DFT results

When AlCaGa2 (I41/amd, #141) is calculated with r²SCAN+rVV10, the formation energy is -0.48 eV/atom.
When ordered YTe0.5Se1.5 (Imm2, #44) is calculated with r²SCAN, the formation energy is -1.72 eV/atom.
When K2InBr3 (Immm) is calculated with vdW-DF-cx, the formation energy is -1.40 eV/atom.
We ran r²SCAN+rVV10 on NbSe3 (niobium triselenide) (Immm, #71) and found that its formation energy is -0.75 eV/atom.